DFT results

Within HSE06+D3, CH4N2Se [P-421m] (+3% biaxial strain in the (001) plane, other dimensions held) (remark: doubtful) is found to have a directional harmonic mean hole mass ⟨1/m$_h$*⟩⁻¹ of 2.399 mₑ.
Ga4Se3S [P63mc] was studied in EV93, where its directional harmonic mean hole mass ⟨1/m$_h$*⟩⁻¹ equals 0.418 mₑ.
Within rev-vdW-DF2, CO2 [Pnma] (at 1.5 GPa) is found to have a directional harmonic mean hole mass ⟨1/m$_h$*⟩⁻¹ of 3.444 mₑ.
C$_2$ClNO [P$\bar{1}$, No. 2] (at 1.5 GPa) was studied in MGGAC (remark: doubtful), where its directional harmonic mean hole mass ⟨1/m$_h$*⟩⁻¹ equals 4.439 mₑ.
Within GGA-PBEsol, Li$_2$CaPbCl$_6$ [R3, No. 146] (+1.5% uniaxial strain along [0001]) (remark: doubtful) is found to have a directional harmonic mean hole mass ⟨1/m$_h$*⟩⁻¹ of 2.391 mₑ.
Within vdW-DF3-opt1, vacancy-ordered double perovskite Cs₂PtCl₆ [Fm3̄m, cubic] (+1.6% strain along [110], no Poisson relaxation) (remark: doubtful) is found to have a directional harmonic mean hole mass ⟨1/m$_h$*⟩⁻¹ of 3.140 mₑ.
Within TASK, TlCuSe [P6$_3$/mmc, No. 194] is found to have a directional harmonic mean hole mass ⟨1/m$_h$*⟩⁻¹ of 0.321 mₑ.
Au$_2$SiSe$_3$ [Cmc2$_1$, No. 36] was studied in SCAN, where its directional harmonic mean hole mass ⟨1/m$_h$*⟩⁻¹ equals 0.714 mₑ.
Within r²SCAN, ordered AlSb$_{0.25}$As$_{0.75}$ [Amm2, No. 38] is found to have a directional harmonic mean hole mass ⟨1/m$_h$*⟩⁻¹ of 0.251 mₑ.
Within WC, α-cristobalite SiO$_2$ [P4$_1$2$_1$2, No. 92] is found to have a directional harmonic mean hole mass ⟨1/m$_h$*⟩⁻¹ of 1.853 mₑ.
Within r2SCAN+D3(BJ), HfPtSSe$_3$ [Pm, No. 6] is found to have a directional harmonic mean hole mass ⟨1/m$_h$*⟩⁻¹ of 0.554 mₑ, a G$_{VRH}$ of 23.38 GPa, a Hill Young's modulus E$_H$ of 58.38 GPa and a Poisson's ratio (Hill) of 0.249.
Within mBJ, YGeTaO6 [P312] (-3% biaxial strain in the (0001) plane, other dimensions held) (remark: doubtful) is found to have a directional harmonic mean hole mass ⟨1/m$_h$*⟩⁻¹ of 2.529 mₑ.
CFN [Pmmn] was studied in rev-vdW-DF2 (remark: doubtful), where its directional harmonic mean hole mass ⟨1/m$_h$*⟩⁻¹ equals 2.478 mₑ.
YAlCO [R$\bar{3}$m, No. 166] (-0.8% uniaxial strain along [11-20]) was studied in r²SCAN, where its directional harmonic mean hole mass ⟨1/m$_h$*⟩⁻¹ equals 0.430 mₑ, its ΔE vs. the undeformed cell equals 0.831 meV/atom and its uniaxial stress (tension positive) equals -2.234 GPa.
Within r2SCAN+D3(BJ), CCl$_3$F$_3$Sn [C2/m, No. 12] (remark: doubtful) is found to have a directional harmonic mean hole mass ⟨1/m$_h$*⟩⁻¹ of 3.382 mₑ.
ordered Zr$_{0.75}$Ti$_{0.25}$O$_2$ [P$\bar{4}$3m, No. 215] was studied in WC (remark: doubtful), where its directional harmonic mean hole mass ⟨1/m$_h$*⟩⁻¹ equals 2.315 mₑ.
Within r²SCAN, CsRb$_3$Gd$_4$S$_8$ [R$\bar{3}$m, No. 166] is found to have a directional harmonic mean hole mass ⟨1/m$_h$*⟩⁻¹ of 0.549 mₑ, a G$_{VRH}$ of 27.00 GPa, a Hill Young's modulus E$_H$ of 67.34 GPa, a second-order elastic constant C$_{11}$ of 86.25 GPa, a second-order elastic constant C$_{12}$ of 24.03 GPa and a second-order elastic constant C$_{13}$ of 24.83 GPa.
Within rSCAN, Al4PAs3 [Amm2] is found to have a directional harmonic mean hole mass ⟨1/m$_h$*⟩⁻¹ of 0.283 mₑ.
Within HSE, ilmenite-type ZnSiO3 [R-3] (+2.4% uniaxial strain along [0001]) (remark: doubtful) is found to have a directional harmonic mean hole mass ⟨1/m$_h$*⟩⁻¹ of 1.908 mₑ.
K3CuS2 [I41/amd] was studied in r²SCAN (remark: doubtful), where its directional harmonic mean hole mass ⟨1/m$_h$*⟩⁻¹ equals 2.772 mₑ.
Within GGA-PBEsol, Mg$_2$CdZnS$_4$ [Cm, No. 8] (Cm order) is found to have a directional harmonic mean hole mass ⟨1/m$_h$*⟩⁻¹ of 0.477 mₑ.
Sc3AlIn2F14 [Imm2] was studied in r²SCAN, where its directional harmonic mean hole mass ⟨1/m$_h$*⟩⁻¹ equals 2.857 mₑ and its median optical transition energy equals 8.874 eV.
CdHg$_2$Zn$_2$Te$_5$ [R3m, No. 160] was studied in r²SCAN, where its directional harmonic mean hole mass ⟨1/m$_h$*⟩⁻¹ equals 0.109 mₑ, its G$_{VRH}$ equals 16.75 GPa, its Hill Young's modulus E$_H$ equals 44.48 GPa, its second-order elastic constant C$_{11}$ equals 65.05 GPa and its second-order elastic constant C$_{12}$ equals 32.46 GPa.
Pb$_3$Be$_3$S$_2$Se$_4$ [Cm, No. 8] (+0.75% uniaxial strain along [010]) was studied in GLLB-SC, where its directional harmonic mean hole mass ⟨1/m$_h$*⟩⁻¹ equals 0.675 mₑ.